DFT results

## amorphous form of InGaZnO₄, O atom (neighbours Ga at 1.83 Å (which has 4 O), In at 2.07 Å (6 O), In at 2.13 Å (6 O)), quenched configuration 8, free of defects, after an energy-lowering rearrangement, broadening width 1 eV, measured ZnO peak used as the energy calibration standard
r2SCAN with a full core hole results
remark: not checked against measurements; a learned potential made the glass
absolute height of the 1st of 3 peaks in the oxygen K-edge absorption spectrum: 0.77 Mb
σ_abs at O K-edge peak 2 of 3: 0.79 Mb
O K-edge absorption cross section at the 3rd of 3 peaks: 0.91 Mb